DFT results

Calculations on the rhombohedral WCrN2(11-20) surface (R3m) (7.1 Å film) with DFT (PBEsol) (remark: not the ground state; doubtful) yield a density of states within about 0.2 eV of the Fermi level of 0.576 states/eV per atom, a spin polarisation near the Fermi level of 6.33 % and a largest spin moment on one atom of 1.909 μB.
With DFT (r2SCAN), we obtain for the (001) surface of NiSeS (P213) (8.5 Å film) a density of states within about 0.2 eV of the Fermi level of 0.632 states/eV per atom.
With r2SCAN+SOC, we obtain for the (110) surface of CaMgYZn (P4mm) (7.6 Å film) a density of states within about 0.2 eV of the Fermi level of 0.876 states/eV per atom.
With r2SCAN+D3(BJ)-ATM, we obtain for the trigonal Ag2RhMg3(10-10) surface (P-3m1) (3.9 Å film) a density of states within about 0.2 eV of the Fermi level of 0.319 states/eV per atom.
With DFT (PBEsol), we obtain for rhombohedral NiPd2Ge4 (R-3m) a density of states within about 0.2 eV of the Fermi level of 0.390 states/eV per atom.
With DFT (PBEsol), we obtain for the (110) surface of FeIrCo4 (Pmmm) (6.2 Å film) (remark: not the ground state) a density of states within about 0.2 eV of the Fermi level of 1.288 states/eV per atom, a spin polarisation near the Fermi level of -27.56 % and a largest spin moment on one atom of 2.770 μB.
With r2SCAN+SOC, we obtain for the (100) surface of Sc3SeS2 (Immm) (7.4 Å film) a density of states within about 0.2 eV of the Fermi level of 0.597 states/eV per atom.
Calculations on the hexagonal PtMnGe(11-20) surface (P-6m2) (4.2 Å film) with hybrid DFT (HSE06) yield a density of states within about 0.2 eV of the Fermi level of 0.452 states/eV per atom, a spin polarisation near the Fermi level of -5.05 % and a largest spin moment on one atom of 4.374 μB.
With DFT (LDA), we obtain for the (100) surface of CoGe2 (C2/m) (3.6 Å film) (remark: doubtful) a density of states within about 0.2 eV of the Fermi level of 0.713 states/eV per atom.
Calculations on the (111) surface of L12 AgCu3 (Pm-3m) (6.4 Å film) with DFT (LDA) (remark: doubtful: the k-mesh, or the interpolation on it, may be too coarse) yield a density of states within about 0.2 eV of the Fermi level of 0.571 states/eV per atom.
Calculations on tetragonal AuPd2Ca3 (P4/mmm) with DFT (LDA) (remark: doubtful) yield a density of states within about 0.2 eV of the Fermi level of 0.411 states/eV per atom.
Calculations on the tetragonal ZnCo2Ge(110) surface (P4/mmm) (6.0 Å film) with HISS yield a density of states within about 0.2 eV of the Fermi level of 0.305 states/eV per atom.
Calculations on the orthorhombic Ni2PdB(010) surface (Cmcm) (8.3 Å film) with r2SCAN+rVV10 yield a density of states within about 0.2 eV of the Fermi level of 0.651 states/eV per atom.
Calculations on NbPd8 (I4/mmm) with DFT (r2SCAN) yield a density of states within about 0.2 eV of the Fermi level of 0.714 states/eV per atom.
With DFT (r2SCAN), we obtain for the (10-10) surface of Zr3RhPd2Al3 (P-62m) (6.2 Å film) (remark: doubtful) a density of states within about 0.2 eV of the Fermi level of 0.956 states/eV per atom.
With DFT (LDA), we obtain for a (0001)-oriented film of Zn2PdMg4 (about 7 Å thick (on the ordered crystal's own axes), with Li for the outermost Mg) a density of states within about 0.2 eV of the Fermi level of 0.500 states/eV per atom.